{"formula": "Rh(NO2)3", "sg": "R3, #146", "xc": "HSE06", "calculated E_gap [eV]": 3.80}